Simulation summary

Crystal, Symmetry, Method, Density of states within about 0.2 eV of the Fermi level [states/eV per atom]
tetragonal AgCu, "P4/mmm, #123", hybrid DFT (HSE06), 0.221